First-principles data

According to r2SCAN+rVV10, one Si atom on free-standing pristine monolayer 1H-WS2 (where it lands) has a computed Γ-point band gap (81-atom sheet supercell) of 1.00 eV.